Calculated properties

With DFT (r2SCAN), we obtain for Zr2VN in Immm a density of states within about 0.2 eV of the Fermi level of 0.916 states/eV per atom, a mean Fermi velocity of 2.292 10⁵ m/s, a Drude plasma energy (mean over directions) of 3.225 eV and a resistivity times mean free path, ρλ (mean over directions) of 12.90 10⁻¹⁶ Ω m². Calculations on AgAuTi$_4$ in P4/mmm with AM05 yield a density of states within about 0.2 eV of the Fermi level of 0.614 states/eV per atom. Calculations on GaLa$_3$C in Pm-3m (on the lattice of Gd3GaC) with PBEsol+U yield a density of states within about 0.2 eV of the Fermi level of 0.742 states/eV per atom. With r²SCAN+rVV10, we obtain for SnInNb$_6$ in Pm-3 (+2% uniaxial strain along [001]) a density of states within about 0.2 eV of the Fermi level of 1.310 states/eV per atom, an energy relative to the unstrained cell of 1.839 meV/atom and a uniaxial stress, positive in tension of 2.335 GPa. Calculations on Al$_2$Ga$_3$Sc in P-3m1 (on the lattice of YGa3Al2) with r²SCAN-L yield a density of states within about 0.2 eV of the Fermi level of 0.233 states/eV per atom. With PBEsol+SOC, we obtain for LiSr$_2$Si in Amm2 a density of states within about 0.2 eV of the Fermi level of 0.745 states/eV per atom and a mean Fermi velocity of 2.647 10⁵ m/s. Calculations on ScInSe2 in R3m with AM05 yield a density of states within about 0.2 eV of the Fermi level of 0.059 states/eV per atom. With hybrid DFT (HSE06), we obtain for Ga$_2$YLaSi$_2$ in P-3m1 a density of states within about 0.2 eV of the Fermi level of 0.144 states/eV per atom. With HSE12, we obtain for CuAgMo$_3$Ti$_3$ in R3 a density of states within about 0.2 eV of the Fermi level of 0.679 states/eV per atom. With OFR2, we obtain for BiIn$_4$ in P-3m1 (+1.6% uniaxial strain along [1-100]) a density of states within about 0.2 eV of the Fermi level of 0.433 states/eV per atom, an energy relative to the unstrained cell of 1.451 meV/atom and a uniaxial stress, positive in tension of 0.427 GPa. Calculations on CrW$_3$ in Pm-3n with hybrid DFT (HSE06) (remark: doubtful) yield a density of states within about 0.2 eV of the Fermi level of 0.138 states/eV per atom. With optB88-vdW, we obtain for CuAuCaGe$_2$ in I-4m2 a density of states within about 0.2 eV of the Fermi level of 0.310 states/eV per atom. With SCAN, we obtain for RuWVC in P-6m2 a density of states within about 0.2 eV of the Fermi level of 0.568 states/eV per atom. With rVV10, we obtain for GaSb$_3$Se$_4$Te$_2$ in R3m (+1.6% biaxial strain in the (0001) plane, other dimensions held) a density of states within about 0.2 eV of the Fermi level of 0.125 states/eV per atom, an energy relative to the unstrained cell of 4.446 meV/atom and a mean in-plane stress, positive in tension of 1.522 GPa. With DFT (PBEsol), we obtain for AlRhRuNb in P4mm a density of states within about 0.2 eV of the Fermi level of 0.638 states/eV per atom, a mean Fermi velocity of 4.138 10⁵ m/s, a shear modulus (Hill average) of 92.89 GPa, a Young's modulus (Hill average) of 245.4 GPa, an elastic constant C11 of 336.6 GPa and an elastic constant C12 of 151.9 GPa. Calculations on MoTa$_7$ in P4/mmm with DFT (PBEsol) yield a density of states within about 0.2 eV of the Fermi level of 1.201 states/eV per atom, a shear modulus (Hill average) of 68.51 GPa, a Young's modulus (Hill average) of 185.8 GPa, an elastic constant C11 of 312.8 GPa, an elastic constant C12 of 170.9 GPa and an elastic constant C13 of 165.3 GPa. With hybrid DFT (HSE06), we obtain for ScO in P6$_3$/mmc a density of states within about 0.2 eV of the Fermi level of 0.253 states/eV per atom. With rSCAN, we obtain for Al$_2$RhNi in P3m1 a density of states within about 0.2 eV of the Fermi level of 0.567 states/eV per atom and a mean Fermi velocity of 4.210 10⁵ m/s. With hybrid DFT (HSE06), we obtain for Ca2Mg3Pd2 in C2/m (+1% biaxial strain in the (001) plane) a density of states within about 0.2 eV of the Fermi level of 0.408 states/eV per atom, an energy relative to the unstrained cell of 0.866 meV/atom and a mean in-plane stress, positive in tension of 0.657 GPa. With v2-sregTM, we obtain for AlFe$_2$Zr$_2$ in Immm (+3% uniaxial strain along [100]) a density of states within about 0.2 eV of the Fermi level of 0.698 states/eV per atom. Calculations on Al$_3$GaN$_3$As in P3m1 (-2.4% biaxial strain in the (0001) plane) with N12 yield a density of states within about 0.2 eV of the Fermi level of 0.323 states/eV per atom and a mean in-plane stress, positive in tension of -1.222 GPa. Calculations on BiZn$_4$CsAs$_2$ in P4/mmm (at 1.5 GPa) with DFT (PBEsol) yield a density of states within about 0.2 eV of the Fermi level of 0.169 states/eV per atom. With vdW-DF3-opt1, we obtain for TaF4 in I4/mmm (-3% biaxial strain in the (001) plane) a density of states within about 0.2 eV of the Fermi level of 0.557 states/eV per atom, an energy relative to the unstrained cell of 28.80 meV/atom and a mean in-plane stress, positive in tension of -13.05 GPa. With DFT (r2SCAN), we obtain for BiPtTe in Pmn2$_1$ (+1.6% uniaxial strain along [001]) a density of states within about 0.2 eV of the Fermi level of 0.516 states/eV per atom, an energy relative to the unstrained cell of 2.074 meV/atom and a uniaxial stress, positive in tension of 1.519 GPa. With SOGGA, we obtain for RhLaAs in I4$_1$md (-2.25% biaxial strain in the (001) plane, other dimensions held) a density of states within about 0.2 eV of the Fermi level of 0.529 states/eV per atom, an energy relative to the unstrained cell of 17.07 meV/atom and a mean in-plane stress, positive in tension of -5.948 GPa. Calculations on ScSbSe in P4/nmm with r²SCAN+SOC yield a density of states within about 0.2 eV of the Fermi level of 0.410 states/eV per atom. Calculations on MgCdPd3Si in R3m (-1.6% uniaxial strain along [1-100]) with DFT (PBEsol) yield a density of states within about 0.2 eV of the Fermi level of 0.212 states/eV per atom, an energy relative to the unstrained cell of 2.144 meV/atom and a uniaxial stress, positive in tension of -2.699 GPa. With mBEEF, we obtain for CuAuTiHf in P4mm a density of states within about 0.2 eV of the Fermi level of 0.522 states/eV per atom and a mean Fermi velocity of 4.233 10⁵ m/s. With PBEsol+SOC, we obtain for CuIn in Pmma a density of states within about 0.2 eV of the Fermi level of 0.270 states/eV per atom. With LAK, we obtain for AlCuPt$_2$ in P4/mmm a density of states within about 0.2 eV of the Fermi level of 0.190 states/eV per atom and a mean Fermi velocity of 6.165 10⁵ m/s. With r²SCAN+SOC, we obtain for SnHgAu$_2$TeSe$_3$ in Cm a density of states within about 0.2 eV of the Fermi level of 0.067 states/eV per atom. With r²SCAN+SOC, we obtain for Ti$_4$AsSbBi$_2$ in P2/m a density of states within about 0.2 eV of the Fermi level of 0.679 states/eV per atom.